Simulation summary

At the HSE06 level, V_O with added Cl near the a-SiO2/a-InGaZnO4 interface (model 2) (a-InGaZnO4 side of interface 2, d = 1.3 Å) (remark: one site in one model; a lower structure may be missing; not checked against measurements) shows a binding energy (positive if bound) relative to a free Cl atom (Fermi level at the VBM of amorphous InGaZnO4) of 0.38 eV, a binding energy (positive if bound) relative to a free Cl atom (Fermi level at mid-gap of amorphous InGaZnO4) of 1.69 eV and a binding energy (positive if bound) relative to a free Cl atom (Fermi level at the CBM of amorphous InGaZnO4) of 3.00 eV.